r2SCAN predicts that a Zn atom (bonded to 4 O; 3.79 Å from the defect) at an O vacancy holding one H (charge -1; as H on metal; the missing O was bonded to 3 Ga; nearest metals Ga at 1.9 Å, Ga at 2.4 Å, Ga at 2.5 Å, Ga at 2.7 Å and Zn at 3.4 Å) in InGaZnO4 quenched into the amorphous state at 3 K ps⁻¹ (remark: such values missed their lab check; a learned potential made the glass; it may ionize in a larger cell; metals trap two of the electrons, and in HSE06 such forms are almost never as stable as charge +1; the sign means little, as η is near 1) has a ⁶⁷Zn NQCC (C_Q) of -13.5 MHz and an electric field gradient asymmetry parameter of 0.92.